Computed values

With HSE06, we obtain for GeSi<sub>2</sub>Se<sub>6</sub> in Ibam a calculated minimum direct band gap of 2.44 eV and a calculated SOC-corrected band gap of 2.28 eV.
With DD-RSH-CAM with spin-orbit coupling, we obtain for Al<sub>2</sub>ZnGeN<sub>4</sub> in Pmn2<sub>1</sub> a calculated bandgap of 5.2 eV.
With HSE06, we obtain for pseudowollastonite-type strontium metasilicate an electron Fermi-surface complexity factor calculated with the HSE06 hybrid functional of 1, an effective mass m* of electrons along the axis of smallest mass from the HSE06 hybrid functional of 0.46 m_0, a m<sub>e</sub>* (HSE06, heaviest direction) of 0.48 m_0, a minimum vertical separation between the two lowest conduction bands near the CBM (HSE06) of 1.41 eV, an assured n-type complexity factor calculated with the HSE06 hybrid functional of 1 and an assured conduction-band density of states effective mass at the HSE06 level of 0.46 m_0.
Calculations on GaBiO<sub>3</sub> in Pcca with r2SCAN, at 300 K with vibrations yield a r2SCAN volume at 300 K including vibrational effects of 14.03 A^3/atom.